formula, symmetry, functional, result
Ca6N3IBr2, "P-3m1, No. 164", r2SCAN, Ca–N nearest-neighbor distance 2.47 Å; Ca–Br nearest-neighbor distance 3.09 Å; Ca–I nearest-neighbor distance 3.27 Å
Tl2PtI5, Fmmm, r²SCAN+rVV10, Pt–I nearest-neighbor distance 2.67 Å; Tl–I nearest-neighbor distance 3.16 Å
FeIn2Se4, I-42m, r²SCAN+rVV10, Fe–Se nearest-neighbor distance 2.45 Å; In–Se nearest-neighbor distance 2.60 Å
barium lead manganese sulfide BaPbMnS3, "Cmcm, No. 63", r²SCAN+rVV10, Mn–S nearest-neighbor distance 2.38 Å; Pb–S nearest-neighbor distance 2.92 Å; Ba–S nearest-neighbor distance 3.20 Å
sodium gadolinium telluride NaGdTe4, "P4/nbm, No. 125", r²SCAN+rVV10, distance between nearest tellurium atoms 2.79 Å; Gd–Te nearest-neighbor distance 3.22 Å; Na–Te nearest-neighbor distance 3.35 Å
intermetallic Mg14AlBi, "Amm2, No. 38", r2SCAN, Mg–Al nearest-neighbor distance 3.11 Å; distance between nearest magnesium atoms 3.12 Å; Mg–Bi nearest-neighbor distance 3.15 Å
AcCmN2, R-3m, r2SCAN, dNN(Cm–N) 2.58 Å; Ac–N nearest-neighbor distance 2.71 Å
Rb4CdNp3O12, Im-3m, r²SCAN+U, Np–O nearest-neighbor distance 1.94 Å; Cd–O nearest-neighbor distance 2.36 Å; Rb–O nearest-neighbor distance 3.04 Å